Crystal; Symmetry; System; Functional; Total gallium spin population [electrons]; Total indium spin population [electrons]; Total nitrogen spin population [electrons]; Total oxygen spin population [electrons]; Total zinc spin population [electrons]
InGaZnO4 (indium gallium zinc oxide); P2/m, #10; vacancy–N defect pair (Va_{Zn}–N_{O}), Ga and Zn arranged in rows, defect charge -2, total spin 1/2, O position surrounded by 2 Ga and 2 Zn at an average distance of 2.03 Å, approximate point group Cs; r2SCAN on HSE06 geometries; -0.02; 0.00; 0.90; 0.12; 0.00